Simulation summary

According to scalar-relativistic CCSD(T), the Br + Pd system (two neutral atoms in free space) (lowest-lying state found, measured from the free-atom dissociation limit) (remark: not checked against measurements) has an interaction energy at a separation of 1.1 Å of 110.9 eV, an interaction energy at a separation of 1.2 Å of 68.91 eV, an interaction energy at a separation of 1.3 Å of 42.77 eV, an interaction energy at a separation of 1.4 Å of 26.30 eV, an interaction energy at a separation of 1.5 Å of 15.72 eV and an interaction energy at a separation of 1.6 Å of 8.883 eV.
According to scalar-relativistic PBE0, the C + Cs system (two neutral atoms in free space) (lowest-lying state found, measured from the free-atom dissociation limit) (remark: not checked against measurements) has an interaction energy at a separation of 1.6 Å of 3.789 eV, an interaction energy at a separation of 1.8 Å of 0.899 eV, an interaction energy at a separation of 2 Å of -0.474 eV and an interaction energy at a separation of 2.2 Å of -1.613 eV.
According to scalar-relativistic MP2, the Ar + Os system (two neutral atoms in free space) (lowest-lying state found, measured from the free-atom dissociation limit) (remark: not checked against measurements; lacks spin-orbit coupling, which matters here) has an interaction energy at a separation of 2.8 Å of 0.253 eV, an interaction energy at a separation of 3 Å of 0.129 eV and an interaction energy at a separation of 3.25 Å of 0.039 eV.
At the scalar-relativistic MP2 level, the Mn + Kr system (two neutral atoms in free space) (lowest-lying state found, measured from the free-atom dissociation limit) (remark: not checked against measurements; less sure, as one determinant describes the pair poorly) shows an interaction energy at a separation of 1.5 Å of 16.71 eV.
At the scalar-relativistic Hartree-Fock level, an isolated pair of neutral Zr and Sb atoms (lowest electronic state found, relative to the separate atoms) (remark: not checked against measurements) shows an interaction energy at a separation of 0.35 Å of 8144.1 eV, an interaction energy at a separation of 0.4 Å of 5591.4 eV, an interaction energy at a separation of 0.45 Å of 3990.9 eV, an interaction energy at a separation of 0.5 Å of 2954.7 eV, an interaction energy at a separation of 0.6 Å of 1716.4 eV and an interaction energy at a separation of 0.7 Å of 1017.7 eV.
According to scalar-relativistic r2SCAN, the Be + Ba system (two neutral atoms in free space) (lowest-lying state found, measured from the free-atom dissociation limit) (remark: not checked against measurements) has an interaction energy at a separation of 0.125 Å of 10145.5 eV, an interaction energy at a separation of 0.15 Å of 7408.2 eV, an interaction energy at a separation of 0.2 Å of 4334.2 eV, an interaction energy at a separation of 0.25 Å of 2709.2 eV, an interaction energy at a separation of 0.3 Å of 1791.2 eV and an interaction energy at a separation of 0.35 Å of 1248.3 eV.
At the scalar-relativistic LDA level, the K + Rh system (two neutral atoms in free space) (lowest-lying state found, measured from the free-atom dissociation limit) (remark: not checked against measurements) shows an interaction energy at a separation of 0.25 Å of 8984.7 eV, an interaction energy at a separation of 0.3 Å of 5978.4 eV, an interaction energy at a separation of 0.35 Å of 4089.4 eV, an interaction energy at a separation of 0.4 Å of 2840.9 eV, an interaction energy at a separation of 0.45 Å of 2040.2 eV and an interaction energy at a separation of 0.5 Å of 1503.7 eV.
According to scalar-relativistic MP2, the Co + Ni system (two neutral atoms in free space) (lowest-lying state found, measured from the free-atom dissociation limit) (remark: not checked against measurements) has an interaction energy at a separation of 0.6 Å of 605.5 eV, an interaction energy at a separation of 0.7 Å of 336.4 eV, an interaction energy at a separation of 0.8 Å of 196.3 eV, an interaction energy at a separation of 0.9 Å of 116.2 eV, an interaction energy at a separation of 1.1 Å of 38.58 eV and an interaction energy at a separation of 1.5 Å of 3.045 eV.
At the scalar-relativistic r2SCAN level, an isolated pair of neutral Cr and Mn atoms (lowest electronic state found, relative to the separate atoms) (remark: not checked against measurements) shows an interaction energy at a separation of 1.1 Å of 27.42 eV, an interaction energy at a separation of 1.2 Å of 14.34 eV, an interaction energy at a separation of 1.3 Å of 7.200 eV, an interaction energy at a separation of 1.4 Å of 3.656 eV, an interaction energy at a separation of 1.5 Å of 2.037 eV and an interaction energy at a separation of 1.6 Å of 1.341 eV.
At the scalar-relativistic r2SCAN level, the Cr + Zr system (two neutral atoms in free space) (lowest-lying state found, measured from the free-atom dissociation limit) (remark: not checked against measurements) shows an interaction energy at a separation of 0.25 Å of 9898.5 eV, an interaction energy at a separation of 0.3 Å of 6583.3 eV, an interaction energy at a separation of 0.35 Å of 4390.9 eV, an interaction energy at a separation of 0.4 Å of 3034.4 eV, an interaction energy at a separation of 0.45 Å of 2178.5 eV and an interaction energy at a separation of 0.5 Å of 1599.1 eV.
At the scalar-relativistic PBE0 level, an isolated pair of neutral Rh and Tl atoms (lowest electronic state found, relative to the separate atoms) (remark: not checked against measurements) shows an interaction energy at a separation of 0.4 Å of 8149.3 eV, an interaction energy at a separation of 0.45 Å of 5682.8 eV, an interaction energy at a separation of 0.5 Å of 4082.6 eV, an interaction energy at a separation of 0.6 Å of 2260.3 eV, an interaction energy at a separation of 0.7 Å of 1304.6 eV and an interaction energy at a separation of 0.8 Å of 768.0 eV.
According to scalar-relativistic PBE0, the Li + Ta system (two neutral atoms in free space) (lowest-lying state found, measured from the free-atom dissociation limit) (remark: not checked against measurements) has an interaction energy at a separation of 0.4 Å of 687.9 eV, an interaction energy at a separation of 0.45 Å of 493.5 eV, an interaction energy at a separation of 0.5 Å of 360.6 eV and an interaction energy at a separation of 0.6 Å of 203.3 eV.
According to scalar-relativistic LDA, the Na + Se system (two neutral atoms in free space) (lowest-lying state found, measured from the free-atom dissociation limit) (remark: not checked against measurements) has an interaction energy at a separation of 0.2 Å of 7167.0 eV, an interaction energy at a separation of 0.25 Å of 4532.2 eV, an interaction energy at a separation of 0.3 Å of 2969.4 eV, an interaction energy at a separation of 0.35 Å of 2013.5 eV, an interaction energy at a separation of 0.4 Å of 1409.4 eV and an interaction energy at a separation of 0.45 Å of 1018.1 eV.
According to scalar-relativistic CCSD(T), the Mg + Se system (two neutral atoms in free space) (lowest-lying state found, measured from the free-atom dissociation limit) (remark: not checked against measurements) has an interaction energy at a separation of 1.8 Å of 0.738 eV, an interaction energy at a separation of 2 Å of -1.160 eV and an interaction energy at a separation of 2.2 Å of -1.726 eV.
At the scalar-relativistic LDA level, the Ar + Pb system (two neutral atoms in free space) (lowest-lying state found, measured from the free-atom dissociation limit) (remark: not checked against measurements) shows an interaction energy at a separation of 0.3 Å of 8530.5 eV, an interaction energy at a separation of 0.35 Å of 5756.8 eV, an interaction energy at a separation of 0.4 Å of 3996.3 eV, an interaction energy at a separation of 0.45 Å of 2843.6 eV, an interaction energy at a separation of 0.5 Å of 2078.5 eV and an interaction energy at a separation of 0.6 Å of 1188.6 eV.
According to scalar-relativistic MP2, the Rb + Sb system (two neutral atoms in free space) (lowest-lying state found, measured from the free-atom dissociation limit) (remark: not checked against measurements) has an interaction energy at a separation of 2.6 Å of 0.540 eV, an interaction energy at a separation of 2.8 Å of -0.132 eV and an interaction energy at a separation of 3 Å of -0.588 eV.